When the gas-phase dissociative ionization e⁻ + AlMe(SMe) → AlMe + SMe⁺ (rearranged) + 2 e⁻ is calculated with CCSD(T)//ωB97X-D3(BJ) (remark: not checked against measurements), the thermodynamic threshold energy at 0 K is 10.16 eV.

We ran ωB97M-V//ωB97X-D3(BJ) on the gas-phase ion-pair formation e⁻ + MgCp(SiMe3) → Mg(SiMe3)⁺ + Cp⁻ + e⁻ (remark: not checked against measurements) and found that its thermodynamic threshold energy at 0 K is 7.52 eV.

When the gas-phase ion-pair formation e⁻ + MnCp(CO)(PH3) → MnCp(CO)⁻ + PH3⁺ + e⁻ is calculated with ωB97M-V//ωB97X-D3(BJ) (remark: not checked against measurements; a ground state's spin is unsure; spin-contaminated), the thermodynamic threshold energy at 0 K is 9.93 eV.

When the gas-phase dissociative ionization e⁻ + Ge(NMe2)4 → Ge(NMe2)3 + NMe2⁺ (rearranged) + 2 e⁻ is calculated with PBE0-D3(BJ)//ωB97X-D3(BJ) (remark: not checked against measurements), the thermodynamic threshold energy at 0 K is 8.79 eV.

When the gas-phase ion-pair formation e⁻ + IrCp(CO) → Ir(CO)⁺ + Cp⁻ + e⁻ is calculated with CCSD(T)//ωB97X-D3(BJ) (remark: not checked against measurements; a ground state's spin is unsure), the thermodynamic threshold energy at 0 K is 10.05 eV.

When the gas-phase dissociative electron attachment e⁻ + GeH3(hmds) → GeH3⁻ + hmds (hmds: bis(trimethylsilyl)amido) is calculated with ωB97M-V//ωB97X-D3(BJ) (remark: not checked against measurements), the thermodynamic threshold energy at 0 K is 2.14 eV.

When the gas-phase dissociative ionization e⁻ + Pt(CO)2(CNMe) → Pt(CO)(CNMe)⁺ + CO + 2 e⁻ (CNMe: methyl isocyanide) is calculated with CCSD(T)//ωB97X-D3(BJ) (remark: not checked against measurements), the thermodynamic threshold energy at 0 K is 8.71 eV.

We ran r2SCAN-D4//ωB97X-D3(BJ) on the gas-phase dissociative ionization e⁻ + Te(NH2)(OtBu) → Te(NH2) + OtBu⁺ (rearranged) + 2 e⁻ (remark: not checked against measurements) and found that its thermodynamic threshold energy at 0 K is 8.14 eV.

We ran PBE0-D3(BJ)//ωB97X-D3(BJ) on the gas-phase dissociative electron attachment e⁻ + NbF5(NCMe) → NbF4(NCMe) + F⁻ (NCMe: acetonitrile) (remark: not checked against measurements) and found that its thermodynamic threshold energy at 0 K is 1.93 eV.

We ran B2GP-PLYP-D3(BJ)//ωB97X-D3(BJ) on the gas-phase dissociative ionization e⁻ + LaCl2(OSiMe3) → LaCl(OSiMe3) + Cl⁺ + 2 e⁻ (remark: not checked against measurements) and found that its thermodynamic threshold energy at 0 K is 18.11 eV.

When the gas-phase dissociative ionization e⁻ + NiMe2(cod) → NiMe2 + cod⁺ + 2 e⁻ (cod: 1,5-cyclooctadiene) is calculated with PBE0-D3(BJ)//ωB97X-D3(BJ) (remark: not checked against measurements; a ground state's spin is unsure), the thermodynamic threshold energy at 0 K is 9.77 eV.

We ran B2GP-PLYP-D3(BJ)//ωB97X-D3(BJ) on the gas-phase dissociative electron attachment e⁻ + TiH(iPr)3 → Ti(iPr)3 + H⁻ (remark: not checked against measurements) and found that its thermodynamic threshold energy at 0 K is 2.46 eV.

When the gas-phase dissociative electron attachment e⁻ + MnCp(CO)(NH3) → Mn(CO)(NH3)⁻ + Cp is calculated with ωB97M-V//ωB97X-D3(BJ) (remark: not checked against measurements; a ground state's spin is unsure; spin-contaminated), the thermodynamic threshold energy at 0 K is 3.07 eV.

When the gas-phase dissociative electron attachment e⁻ + IrH(chd) → Ir(chd)⁻ + H (chd: 1,3-cyclohexadiene) is calculated with CCSD(T)//ωB97X-D3(BJ) (remark: not checked against measurements; some of this molecule's thresholds have a large triples correction), the thermodynamic threshold energy at 0 K is 3.02 eV.

When the gas-phase dissociative ionization e⁻ + BMe2(NMe2) → BMe2 + NMe2⁺ (rearranged) + 2 e⁻ is calculated with ωB97M-V//ωB97X-D3(BJ) (remark: not checked against measurements), the thermodynamic threshold energy at 0 K is 11.07 eV.

When the gas-phase dissociative ionization e⁻ + SbCl2(OiPr) → SbCl2 + OiPr⁺ (rearranged) + 2 e⁻ is calculated with CCSD(T)//ωB97X-D3(BJ) (remark: not checked against measurements), the thermodynamic threshold energy at 0 K is 9.00 eV.

When the dipolar dissociation (DD) channel e⁻ + WF2Cl4 → Cl⁻ + [WF2Cl3]⁺ + e⁻ (gas phase) is calculated with CCSD(T)//ωB97X-D3(BJ) (remark: not checked against measurements; some of this molecule's thresholds have a large triples correction), the thermodynamic threshold energy at 0 K is 7.50 eV.

We ran PBE0-D3(BJ)//ωB97X-D3(BJ) on the gas-phase dissociative ionization e⁻ + W(CO)4(NCMe) → W(CO)3(NCMe) + CO⁺ + 2 e⁻ (NCMe: acetonitrile) (remark: not checked against measurements) and found that its thermodynamic threshold energy at 0 K is 15.96 eV.

We ran B2GP-PLYP-D3(BJ)//ωB97X-D3(BJ) on the gas-phase ion-pair formation e⁻ + S(NEt2)2 → S(NEt2)⁻ + NEt2⁺ (rearranged) + e⁻ (remark: not checked against measurements) and found that its thermodynamic threshold energy at 0 K is 5.81 eV.

When the gas-phase dissociative electron attachment e⁻ + AlCl2(OCH2CF3) → AlCl2⁻ + OCH2CF3 is calculated with CCSD(T)//ωB97X-D3(BJ) (remark: not checked against measurements), the thermodynamic threshold energy at 0 K is 2.80 eV.

When the gas-phase dissociative electron attachment e⁻ + LaH(OEt)2 → La(OEt)2 + H⁻ is calculated with PBE0-D3(BJ)//ωB97X-D3(BJ) (remark: not checked against measurements), the thermodynamic threshold energy at 0 K is 2.06 eV.

When the ligand-cation channel of electron-impact ionization of PH2(hmds) vapor, giving rearranged hmds⁺, neutral PH2 and 2 e⁻ (hmds: bis(trimethylsilyl)amido) is calculated with ωB97M-V//ωB97X-D3(BJ) (remark: not checked against measurements), the thermodynamic threshold energy at 0 K is 9.00 eV.

When the formation of the Fe(CO)4⁺/PF3⁻ ion pair in electron collisions with free Fe(CO)4(PF3) molecules is calculated with B2GP-PLYP-D3(BJ)//ωB97X-D3(BJ) (remark: not checked against measurements; the double hybrid and the other functionals disagree; a ground state's spin is unsure), the thermodynamic threshold energy at 0 K is 11.32 eV.

We ran B2GP-PLYP-D3(BJ)//ωB97X-D3(BJ) on the gas-phase ion-pair formation e⁻ + IrCp(CO)(NCMe) → IrCp(NCMe)⁻ + CO⁺ + e⁻ (NCMe: acetonitrile) (remark: not checked against measurements) and found that its thermodynamic threshold energy at 0 K is 15.33 eV.